rev-vdW-DF2//r2SCAN+rVV10 run on bare amorphous InGaZnO4, etch step *ZnBr + HBr(g) → *ZnBr-Br + H (on 1 O) (HBr splitting its H-Br bond; once the site has reacted with 1 HBr), at a site with one Zn that starts bonded to O at 1.95, O at 2.03, O at 2.04 and Br at 2.41 Å, 1.16 nm² cell (remark: not checked against measurements; a barrierless path may exist; one patch of a glass that a learned potential made) finished: activation barrier relative to the adsorbed reactants = 0.05 eV, ΔETS vs. isolated reactants = -0.24 eV, backward activation energy Ea,b = 0.55 eV, Ea,overall (largest value of later-state energy minus earlier-state energy) = 0.05 eV